crystal, symmetry, system, method, surface energy [J/m2]
Al2PAs, P3m1, "(11-20) surface, 11.9 Å film", MACE-MPA-0 (machine-learned potential), 0.64